Computed values

At the HSEsol level, a F-on-O substitution adjacent to an Al-on-Sn substitution in tetragonal rutile tin dioxide (in its lowest form at each charge) (remark: its two charges lie on unlike sites or axes; not checked against measurements) shows an ε(1+/0) − E$_{v}$ of 0.29 eV, a linear pressure coefficient of ε(+1/0) − E$_{VBM}$ of -4 meV/GPa and a pressure coefficient of the depth of the (+1/0) charge transition level below the conduction band edge of 58 meV/GPa.
At the PBEsol on HSE06 geometries level, Al on Si's site next to Au on Si's site in diamond cubic Si (Fd-3m) (charge -1, spin 1/2, about Cs symmetry, nucleus: Si with 4 Si at 2.32 to 2.36 Å, 4.7 Å from the atom with the most spin, mean of 2 alike) shows a site spin magnetisation (Voronoi-cell integration) of 0.016 electrons.
According to DFT-PBEsol, a free-standing 1.8 nm thick (111) film of Co (Fm-3m) (9 atomic layers) (remark: a lower magnetic state may have been missed) has a DOS at E$_{F}$ of 1.23 states/(eV atom).
At the LAK on r2SCAN geometries level, a Zn atom (bonded to 4 O; 2.97 Å from the defect) at interstitial H (charge +1; as a hydroxyl; nearest metals Ga at 2.4 Å, In at 2.6 Å, Ga at 2.8 Å, Ga at 2.9 Å and Zn at 3.0 Å) in am-InGaZnO$_{4}$ (remark: such values missed their lab check; a learned potential made the glass; includes a lasting rearrangement of the glass) shows an electric quadrupole interaction constant C_Q(⁶⁷Zn) of -26.5 MHz.
At the scalar-relativistic r2SCAN level, the iron–niobium neutral-atom pair in isolation (lowest electronic state found, classical scattering by the repulsive part of the potential, Fe striking Nb at rest, by laboratory energy) (remark: not checked against measurements) shows a nuclear stopping cross-section ε$_{n}$ at an incident energy of 160 eV of 263 eV Å², a nuclear stopping cross-section ε$_{n}$ at an incident energy of 480 eV of 520 eV Å², a nuclear stopping cross-section ε$_{n}$ at an incident energy of 1601 eV of 1010 eV Å² and a nuclear stopping cross-section ε$_{n}$ at an incident energy of 4803 eV of 1590 eV Å².
At the ωB97X-D3(BJ) level, gaseous SeH(iPr) (name: hydrido(isopropyl)selenium) shows a ZPE of 2.791 eV.
At the HSE06+rVV10 on r2SCAN+rVV10 geometries level, Zr single atom on pristine 2D hexagonal bilayer SiO$_{2}$, free-standing (remark: the same calculation in r2SCAN+rVV10 missed its lab check) shows a binding energy at the most stable site, relative to the free atom (positive = bound) of 1.95 eV and a transition-state energy relative to the isolated atom, for passage through the sheet of 0.48 eV.
At the DFT-r2SCAN level, a free-standing 0.96 nm diameter [100] nanowire of IrAl (Pm-3m) (16 atoms per repeat, as Al8Ir8) (remark: not checked against measurements) shows an excess energy with respect to bulk at 0 K of 0.885 eV per atom and an excess energy normalized by the nominal surface area at 0 K of 2.52 J m⁻².